First-principles data

Al1 Ti1 Zn1 (space group Immm, #71) was studied in SCAN, where its calculated bandgap energy equals 0.0 eV.
Ag3 Sb1 (space group Pmmn, #59) was studied in GGA-PBEsol, where its calculated bandgap energy equals 0.0 eV. In experiments on Ag3 Sb1 (phase not stated), the band gap is 0 eV (metallic, no gap).